Simulation summary

crystal  system  functional  remark  reaction energy (each species adsorbed separately) [eV]
reaction Ru(acac)2(CO)* → Ru(acac)2* + CO* on Ru(10-11)  acac: acetylacetonate  rev-vdW-DF2  this method puts whole depositions too far uphill  -0.04